Calculated properties

Mg3Ca4H14 (P-62m, hexagonal) by an independent-particle absorption spectrum (r²SCAN, shifted to HSE06's gap) => calculated offset of the absorption edge above Eg 0.27 eV, Δn at 589 nm 0.064, n at 589 nm 2.01
SnSbTe3 (R3m) by r²SCAN+rVV10 => density ρ 6.45 g cm⁻³, energy above the convex hull of competing phases 10 meV atom⁻¹, cohesive energy of the solid 2.93 eV atom⁻¹, DOS at EF 0.52 per eV per atom
CaZnO2 (R-3m) by Boltzmann equation in r²SCAN => wave-like tunneling fraction of the lattice thermal conductivity at room temperature from the Boltzmann transport equation with r2SCAN 12.00 %, highest-to-lowest directional ratio of lattice thermal conductivity κl at room temperature obtained by solving the BTE with r2SCAN force constants 1.37, lattice contribution to the thermal conductivity along the least conducting axis at room temperature, calculated by solving the BTE with the r²SCAN functional 3.26 W/m·K, mean ratio of phonon line width to phonon frequency at room temperature (DFT-BTE, r2SCAN) 5.70 %, directionally averaged lattice contribution to the thermal conductivity at room temperature (DFT, r2SCAN) 4.1 W/m·K
BiSn2Ga (I-42d, tetragonal) by r²SCAN+rVV10, with independent particles => film k at 193 nm 1.97, real part of the film's complex refractive index at 193 nm 0.69
zircon-type scandium vanadate by r²SCAN => κL along the highest-κ direction at room temperature (r2SCAN, BTE) 3.96 W/m·K
Sn3Cd2O8 (P4_332, cubic) by G0W0 from r²SCAN, with spin-orbit coupling where it matters, at 300 K => hole DOS effective mass (G0W0) 16.96 m₀
SnGaAgS4 (I-4, tetragonal) by r²SCAN+rVV10 => K0 41 GPa
InBa2SbSe5 (Cmc2_1, orthorhombic) by r²SCAN+rVV10 => calculated Kane energy at the minimum direct band gap 1.00 eV
In4GeSe4 (Pa-3), (111) surface by r²SCAN => surface formation energy 0.49 J m⁻²
Al4V2Sc (I4/mmm, tetragonal) by r²SCAN, from the optical spectrum => free-carrier plasma frequency ωp 2.79 eV
Th3P4-type Nd3Te4 by r²SCAN => percentage of the positive CTE contribution offset by negative-Grüneisen modes at room temperature (r2SCAN) 0.00 %, direction-averaged CLTE at room temperature (full QHA with r2SCAN) 30.6 ppm/K
TaZrN (P4/nmm, tetragonal) by r²SCAN, with independent particles => film k at 193 nm 2.13, real part of the film's complex refractive index at 193 nm 2.28, layer thickness d (OD = 3, λ = 193 nm) 49 nm
AlB2 (P6/mmm) by r²SCAN, from the Fermi surface => average Drude plasma frequency 9.17 eV
MgZn3Te4 (P-43m), (110) surface by r²SCAN+rVV10 => surface formation energy 0.44 J m⁻²
TlBrF (P4/mbm) by HSE => calculated band gap 2.27 eV
Ti3MgLa2Ca2O12 (P1, triclinic) by DD-r²SCANH with spin-orbit coupling => energy by which the lowest direct gap exceeds the band gap with the DD-r2SCANH functional 0.00 eV
Mg3ZnS4 (P-43m) by Boltzmann equation in r²SCAN => wave-like tunneling fraction of the lattice thermal conductivity at room temperature from the Boltzmann transport equation with r2SCAN 1.52 %, highest-to-lowest directional ratio of lattice thermal conductivity κl at room temperature obtained by solving the BTE with r2SCAN force constants 1.00, lattice contribution to the thermal conductivity along the least conducting axis at room temperature, calculated by solving the BTE with the r²SCAN functional 17.71 W/m·K, mean ratio of phonon line width to phonon frequency at room temperature (DFT-BTE, r2SCAN) 0.77 %, mean κ_lat at room temperature obtained by solving the phonon Boltzmann equation with r2SCAN force constants 17.71 W/m·K, r²SCAN κl,avg at room temperature and grain size d = 20 nm 4.89 W/m·K
calcite-type aluminum orthoborate (R-3c, rhombohedral) by r²SCAN+rVV10 => κL along the highest-κ direction at room temperature (r2SCAN, BTE) 48.37 W/m·K, κL enhancement of the isotopically pure crystal over natural abundance at room temperature in r2SCAN with van der Waals interactions 1.49 %
ZnSr2AsN (P2_1/m, monoclinic) by r²SCAN => density ρ 4.84 g cm⁻³, energy above the convex hull of competing phases -58 meV atom⁻¹, cohesive energy of the solid 3.54 eV atom⁻¹
Sn2CdBeP4 (I-4, tetragonal) by AMSET without the carriers' screening of phonons (r²SCAN's bands fitted to HSE06's, with spin-orbit coupling) => electron mobility at n = 10¹⁹ cm⁻³ and 600 K (AMSET) 102 cm²/Vs
Ti2Sc2N3 (R-3m, rhombohedral), double counting: following, bands: r2scan, kelvin: 600 by r²SCAN+DMFT at 600 K, paramagnetic, with an assumed rate for phonons (remark: with mostly assumed scattering) => DMFT resistivity at 600 K 77 μΩ-cm, thermopower at 600 K from DMFT -32.9 μV/K
Pd2Ca2Ge (011) surface (Fdd2, orthorhombic) by r²SCAN => surface formation energy 0.99 J m⁻²
Hf6ON (R-3) by r²SCAN => K0 159 GPa
In5RhZr (P4/mmm, tetragonal) by r²SCAN => density ρ 8.40 g cm⁻³, energy above the convex hull of competing phases 5 meV atom⁻¹, DOS at EF 0.37 per eV per atom